Computed values

| formula | space group | theory | γ_surf [J m-2] |
|---|---|---|---|
| CdBeGe2P4(102) | I-42m | r2SCAN | 0.80 |
| TaY4N5(130) | I4 | r2SCAN | 1.20 |